{"formula": "Cl substituted on the Si site in the B20 CoSi(001)/O-terminated low-quartz SiO2(0001) coincidence interface", "case": "preferred site, area per solute 1.54 nm², surface cell ratio 8:7, relative rotation 0°, residual SiO2 strain 2.9% / 1.8%", "xc": "r2SCAN", "remark": "an idealized interface, with no sites tried inside the SiO2; the partner has distorted; the host has moments that may be an artifact; the interface was relaxed in a higher electronic state", "r_min(Cl–Co) measured from the solute [angstrom]": 2.20, "r_min(Cl–O) measured from the solute [angstrom]": 2.80, "Bader charge of the Cl solute [e]": -0.57, "Hirshfeld-projected local moment on the Cl impurity atom [μB]": 0.03, "Voronoi volume of the Cl solute [Å³]": 20.5}